{"formula": "Y8GeBi3Te4", "sg": "R-3m", "xc": "r2SCAN+rVV10", "average Bader charge of Y [e]": 1.69, "average Bader charge of Ge [e]": -2.22, "average Bader charge of Bi [e]": -1.77, "average Bader charge of Te [e]": -1.50}
{"formula": "MnCo2ZnN", "sg": "P4/mmm", "xc": "DFT-r2SCAN", "average Bader charge of Mn [e]": 0.86, "average Bader charge of Co [e]": 0.32, "average Bader charge of Zn [e]": -0.03, "average Bader charge of N [e]": -1.47}
{"formula": "NaNdGa4S8", "sg": "Fddd", "xc": "DFT-r2SCAN", "average Bader charge of Na [e]": 0.89, "average Bader charge of Nd [e]": 2.03, "average Bader charge of Ga [e]": 1.32, "average Bader charge of S [e]": -1.03}
{"formula": "La2NiPt4As3", "sg": "P-4m2", "xc": "DFT-r2SCAN", "average Bader charge of La [e]": 1.66, "average Bader charge of Ni [e]": 0.11, "average Bader charge of Pt [e]": -0.79, "average Bader charge of As [e]": -0.09}
{"formula": "RbPbLaCl6", "sg": "P-31c", "xc": "r2SCAN+rVV10", "average Bader charge of Rb [e]": 0.88, "average Bader charge of Pb [e]": 1.35, "average Bader charge of La [e]": 2.12, "average Bader charge of Cl [e]": -0.72}
{"formula": "LaRh2Bi3", "sg": "Pmc21", "xc": "DFT-r2SCAN", "average Bader charge of La [e]": 1.43, "average Bader charge of Rh [e]": -0.81, "average Bader charge of Bi [e]": 0.06}
{"formula": "Sc3MgFe", "sg": "Pmma", "xc": "DFT-r2SCAN", "average Bader charge of Sc [e]": 1.05, "average Bader charge of Fe [e]": -2.61}
{"formula": "Zr9Mo4Ni", "sg": "P63/mmc", "xc": "DFT-r2SCAN", "average Bader charge of Zr [e]": 0.83, "average Bader charge of Mo [e]": -1.31, "average Bader charge of Ni [e]": -2.20}
{"formula": "Ba2ZnH6", "sg": "Fm-3m", "xc": "DFT-r2SCAN", "average Bader charge of Ba [e]": 1.41, "average Bader charge of Zn [e]": 0.74, "average Bader charge of H [e]": -0.59}
{"formula": "Ag2FeNpO6", "sg": "C2/m", "xc": "r2SCAN+U", "average Bader charge of Ag [e]": 0.75, "average Bader charge of Fe [e]": 1.98, "average Bader charge of Np [e]": 2.90, "average Bader charge of O [e]": -1.06}
{"formula": "TaPd6Sn", "sg": "P4/mmm", "xc": "DFT-r2SCAN", "average Bader charge of Ta [e]": 1.63, "average Bader charge of Pd [e]": -0.39, "average Bader charge of Sn [e]": 0.73}
{"formula": "LaAg6Sn6", "sg": "Immm", "xc": "DFT-r2SCAN", "average Bader charge of La [e]": 1.40, "average Bader charge of Ag [e]": -0.21, "average Bader charge of Sn [e]": -0.02}
{"formula": "SrRu2Sn3", "sg": "Cmcm", "xc": "DFT-r2SCAN", "average Bader charge of Sr [e]": 1.35, "average Bader charge of Ru [e]": -0.77, "average Bader charge of Sn [e]": 0.06}
{"formula": "NiPt6Al", "sg": "Fmmm", "xc": "DFT-r2SCAN", "average Bader charge of Ni [e]": 0.38, "average Bader charge of Pt [e]": -0.43, "average Bader charge of Al [e]": 2.18}
{"formula": "Ti3Rh5", "sg": "Cmmm", "xc": "DFT-r2SCAN", "average Bader charge of Ti [e]": 1.52, "average Bader charge of Rh [e]": -0.91}
{"formula": "Fr2CeF6", "sg": "P-3m1", "xc": "r2SCAN+U", "average Bader charge of Fr [e]": 0.95, "average Bader charge of Ce [e]": 2.62, "average Bader charge of F [e]": -0.75}
{"formula": "GdAuSn", "sg": "P63mc", "xc": "DFT-r2SCAN", "average Bader charge of Gd [e]": 1.57, "average Bader charge of Au [e]": -1.30, "average Bader charge of Sn [e]": -0.27}
{"formula": "Co5Si", "sg": "P4/mmm", "xc": "DFT-r2SCAN", "average Bader charge of Co [e]": -0.12, "average Bader charge of Si [e]": 0.59}
{"formula": "gibbsite Al(OH)3", "sg": "P21/c", "xc": "r2SCAN+rVV10", "average Bader charge of Al [e]": 2.60, "average Bader charge of O [e]": -1.47, "average Bader charge of H [e]": 0.61}
{"formula": "Sr4NiO6", "sg": "R-3c", "xc": "r2SCAN+U", "average Bader charge of Sr [e]": 1.56, "average Bader charge of Ni [e]": 1.43, "average Bader charge of O [e]": -1.28}
{"formula": "CaYAg2Ga4", "sg": "Amm2", "xc": "DFT-r2SCAN", "average Bader charge of Ca [e]": 1.37, "average Bader charge of Y [e]": 1.65, "average Bader charge of Ag [e]": -0.75, "average Bader charge of Ga [e]": -0.38}
{"formula": "Mg2MnWO6", "sg": "P21/c", "xc": "r2SCAN+U", "average Bader charge of Mg [e]": 1.77, "average Bader charge of Mn [e]": 1.57, "average Bader charge of W [e]": 3.21, "average Bader charge of O [e]": -1.39}
{"formula": "PSeCl9", "sg": "Ima2", "xc": "r2SCAN+rVV10", "average Bader charge of P [e]": 2.95, "average Bader charge of Se [e]": 1.30, "average Bader charge of Cl [e]": -0.47}
{"formula": "La3Rh6Bi5", "sg": "Pmmn", "xc": "DFT-r2SCAN", "average Bader charge of La [e]": 1.52, "average Bader charge of Rh [e]": -0.68, "average Bader charge of Bi [e]": -0.10}